Calculated properties

Si3P4 in P21/m, No. 11; DFT-r2SCAN; crystallographic density Dx 2.21 g cm⁻³; cohesive energy per atom 4.06 eV per atom; D(EF) 0.003 per eV per atom
TiNb3C3 in Pm-3m, No. 221; DFT-PBEsol; crystallographic density Dx 7.18 g cm⁻³; E_compound − E_competing phases 164 meV/atom; D(EF) 0.90 per eV per atom
RhAsSe in Pmn21, No. 31; r2SCAN+rVV10; crystallographic density Dx 7.85 g cm⁻³; E_compound − E_competing phases 39 meV/atom; cohesive energy per atom 4.51 eV per atom; vs measured: RhAsSe (pyrite type, Pa-3): density = 8.16 g/cm³ (298 K, X-ray density)
K2SiS4 in C2/m, No. 12; DFT-r2SCAN; crystallographic density Dx 2.07 g cm⁻³; E_compound − E_competing phases 6 meV/atom; cohesive energy per atom 3.71 eV per atom
AgGaSi2As4 in I-4; DFT-r2SCAN; crystallographic density Dx 4.96 g cm⁻³; E_compound − E_competing phases 52 meV/atom; cohesive energy per atom 3.45 eV per atom
LiMg11HgAu5Al6O24 in P2/m, No. 10; r2SCAN+rVV10; crystallographic density Dx 6.81 g cm⁻³; E_compound − E_competing phases 40 meV/atom; cohesive energy per atom 5.28 eV per atom
ScRu4Si3 in R-3m, No. 166; DFT-r2SCAN; crystallographic density Dx 8.43 g cm⁻³; E_compound − E_competing phases 13 meV/atom; cohesive energy per atom 6.17 eV per atom; D(EF) 0.19 per eV per atom
Zn2BeTe2Se in Cmc21, No. 36; r2SCAN+rVV10; crystallographic density Dx 5.45 g cm⁻³; E_compound − E_competing phases 63 meV/atom; cohesive energy per atom 3.10 eV per atom
Ir2B in P63/mmc; DFT-r2SCAN; crystallographic density Dx 18.48 g cm⁻³; E_compound − E_competing phases 47 meV/atom; cohesive energy per atom 6.97 eV per atom; D(EF) 0.60 per eV per atom
orthorhombic perovskite CaCoO3 in Pnma, No. 62; DFT-r2SCAN; crystallographic density Dx 4.62 g cm⁻³; E_compound − E_competing phases 70 meV/atom; cohesive energy per atom 5.01 eV per atom; D(EF) 0.20 per eV per atom
orthorhombic lithium titanium oxyphosphate; DFT-r2SCAN; crystallographic density Dx 3.23 g cm⁻³; E_compound − E_competing phases -11 meV/atom; cohesive energy per atom 5.82 eV per atom
Ge2Bi2Po3Te2 in P-3m1, No. 164; r2SCAN+D4; crystallographic density Dx 8.16 g cm⁻³; E_compound − E_competing phases 76 meV/atom
MoReTc2 in P42/mmc; DFT-r2SCAN; crystallographic density Dx 13.33 g cm⁻³; E_compound − E_competing phases 75 meV/atom; cohesive energy per atom 6.36 eV per atom; D(EF) 0.93 per eV per atom
Zr5ReOs4 in P4/mmm, No. 123, NM calculation; DFT-r2SCAN; crystallographic density Dx 13.25 g cm⁻³; cohesive energy per atom 7.35 eV per atom; D(EF) 0.227 per eV per atom
MgAs2O6 in P-31m, No. 162; DFT-r2SCAN; crystallographic density Dx 5.01 g cm⁻³; E_compound − E_competing phases -49 meV/atom; cohesive energy per atom 4.49 eV per atom
IrPSe in Pca21, No. 29; r2SCAN+rVV10; crystallographic density Dx 10.19 g cm⁻³; E_compound − E_competing phases -147 meV/atom; cohesive energy per atom 5.38 eV per atom; vs measured: IrPSe (pyrite type, P213): density = 10.3 g/cm³ (298 K, ordered, X-ray density)
lanthanum monophosphide (LaP) in P63/mmc, No. 194; DFT-r2SCAN; crystallographic density Dx 5.01 g cm⁻³; E_compound − E_competing phases 39 meV/atom; cohesive energy per atom 5.44 eV per atom; vs measured: LaP (Fm-3m): density = 5.22 g/cm³, cohesive energy = 1050 kJ/mol (heats of formation)
cobalt mononitride (CoN) in F-43m, No. 216; r2SCAN+rVV10; crystallographic density Dx 6.36 g cm⁻³; E_compound − E_competing phases 89 meV/atom; cohesive energy per atom 4.83 eV per atom; D(EF) 0.47 per eV per atom
V5MoGe2 in C2; DFT-r2SCAN; crystallographic density Dx 7.59 g cm⁻³; E_compound − E_competing phases -4 meV/atom; cohesive energy per atom 4.96 eV per atom; D(EF) 1.06 per eV per atom
Zn5Ga12O2N14 in Imm2, No. 44; DFT-r2SCAN; crystallographic density Dx 5.34 g cm⁻³; cohesive energy per atom 4.05 eV per atom
Ra3PbO in R-3, No. 148; DFT-r2SCAN; crystallographic density Dx 7.29 g cm⁻³; E_compound − E_competing phases 269 meV/atom; cohesive energy per atom 3.14 eV per atom; D(EF) 0.51 per eV per atom
Mn2FeO3 in C2/m; r2SCAN+U; crystallographic density Dx 5.51 g cm⁻³; E_compound − E_competing phases 15 meV/atom
Rh2Te in I4/mmm, No. 139; DFT-r2SCAN; crystallographic density Dx 10.20 g cm⁻³; cohesive energy per atom 4.61 eV per atom; D(EF) 0.447 per eV per atom
c-boron monophosphide; DFT-r2SCAN; crystallographic density Dx 2.97 g cm⁻³; E_compound − E_competing phases -294 meV/atom; cohesive energy per atom 5.27 eV per atom; vs measured: density = 2.9 g/cm³, cohesive energy = 5.04 eV per atom (heats of formation)